First-principles data

initially clean TiN(100) after adsorption of 5.6 Cl atoms per nm², 0.71 nm² cell
functional: rev-vdW-DF2//r²SCAN+rVV10
work function: 6.00 eV
change in work function from the unmodified surface: 2.82 eV

Al$_{3}$Sc (scandium trialuminide) (space group Pm$\bar{3}$m), suspended 0.78 nm diameter [110]-oriented nanowire, 16 atoms per repeat, as Al12Sc4
functional: PBEsol on rescaled r²SCAN geometries
remark: this method missed its lab check on elements' work functions
work function: 3.81 eV